Crystal  Space group  Theory  Result
AgSbO(SeO3)2  Cmcm  r2SCAN+rVV10  field gradient Vzz (Ag) 11.7 ×10²¹ V/m²; field gradient's asymmetry (Ag) 0.06; field gradient Vzz (Sb) -11.9 ×10²¹ V/m²; field gradient's asymmetry (Sb) 0.13; quadrupole coupling size (Sb) 156 MHz; highest NQR line (Sb) 46.6 MHz
MoInMg2O6  #1  r2SCAN+U  bulk over shear modulus 2.09; longitudinal sound speed 7.09 km/s; transverse sound speed 3.83 km/s; mean sound speed 4.27 km/s; Debye temperature 570 K; minimum lattice thermal conductivity 1.6 W/(m K)
TlCu2AsBr6  R-3  r2SCAN+rVV10  hole mass (in the ab plane) 3.4 m_e; hole mass (along c) 11 m_e
LaAgS2O8  #2  DFT (r2SCAN)  elastic constant (C44) 26.7 GPa; elastic constant (C55) 21.1 GPa; elastic constant (C66) 23.9 GPa; elastic constant (C14) -1.6 GPa; elastic constant (C15) 5.3 GPa; elastic constant (C16) -1.1 GPa